DFT results

Calculations on Bi incorporated on the Ge sublattice (site 3 of 6) in Sn$_{2}$SiGe$_{3}$ in P1 (1 in 12) with HSE06 yield a theoretical gap between filled and empty levels of 0.000 eV. Calculations on CsFeF4 in P4/nmm with PBEsol (remark: not the ground state; doubtful: two programs disagree under PBEsol) yield a theoretical gap between filled and empty levels of 0.032 eV.